crystal & space group & theory & formation energy from the elements [eV/atom] \\
\hline
Ba4BeO5 & P21 & r2SCAN meta-GGA & -2.68 \\
C2 Ta1 Zr1 & I4_1/amd & r2SCAN meta-GGA & -0.86 \\
Bi2 Mn1 Zr6 & P-62m & r2SCAN meta-GGA & -0.34 \\
Bi1 Nb5 Ta1 Te1 & Pmm2 & r2SCAN meta-GGA & -0.10 \\
In1 Mg2 O6 Ta1 & R3 & r2SCAN meta-GGA & -2.74 \\
Co1 Re3 & Pmmn & r2SCAN meta-GGA & 0.00 \\
Ag5 Ga6 O12 & P-3m1 & r2SCAN meta-GGA & -1.41 \\
Ca1 Mn2 O4 & Fddd & r2SCAN+U & -2.42 \\
Ge1 Mn2 O6 & P-31m & r2SCAN meta-GGA & -1.87 \\
As3 Ge1 Hf4 S3 Se1 Si8 Ta4 & Cm & r2SCAN meta-GGA & -0.83 \\
F1 Mg1 O5 Sb1 Sr2 & Pc & r2SCAN meta-GGA & -2.81 \\
B1 Bi3 Ge5 Hf1 O18 & P1 & r2SCANh & -1.90 \\